{"formula": "Hf3O8Sr2", "sg": "C2/m, No. 12", "xc": "r2SCAN", "band gap's slope at 300 K (by thermal expansion) [meV/K]": 0.00, "band gap's zero point shift (by thermal expansion) [meV]": -1, "band gap's shift at 300 K (by thermal expansion) [meV]": 0.00}
{"formula": "C2A (Ca2Al2O5)", "sg": "Fmmm, No. 69", "case": "p-type carriers", "xc": "r2SCAN+SOC", "Seebeck coefficient at 900 K (doping 1e+18 per cm³) [μV/K]": 688, "Seebeck coefficient at 900 K (doping 1e+19 per cm³) [μV/K]": 490, "Seebeck coefficient at 900 K (doping 1e+20 per cm³) [μV/K]": 292, "Seebeck coefficient at 900 K (doping 1e+21 per cm³) [μV/K]": 105}
{"formula": "ordered Hg0.5Zn0.5Te", "sg": "R3m, No. 160", "case": "at a temperature of 300 K", "xc": "r2SCAN+rVV10", "lattice thermal conductivity within one 100 nm grain (a) [W/(m K)]": 1.3, "lattice thermal conductivity within one 100 nm grain (b) [W/(m K)]": 1.3, "lattice thermal conductivity within one 100 nm grain (c) [W/(m K)]": 0.66}
{"formula": "CsCl-type IrSc", "case": "p-type carriers", "xc": "HSE06+SOC", "Seebeck coefficient at 600 K (doping 1e+18 per cm³) [μV/K]": 27, "Seebeck coefficient at 600 K (doping 1e+19 per cm³) [μV/K]": 28, "Seebeck coefficient at 600 K (doping 1e+20 per cm³) [μV/K]": 31, "Seebeck coefficient at 600 K (doping 1e+21 per cm³) [μV/K]": 46}